crystal, space group, system, method, remark, result
rhombohedral HgSiF6, "R-3, No. 148", constrained to the HgGeF6 lattice, r2SCAN, without LO-TO splitting, top zone-centre optical mode 686 cm-1
stannite Cu2ZnSiTe4, "I-42m, No. 121", at 1.5 gigapascals, PBEsol, -, lowest optical-branch frequency at the BZ center (negative for an imaginary mode) 49.49 cm-1
tetragonal TiZr4, "I4/m, No. 87", -, HSE06, -, calculated bandgap energy 0.00 eV
GaAl4P4As, R3m, -, PET-OMat-S (machine-learned potential), -, V/N 21.4 A^3/atom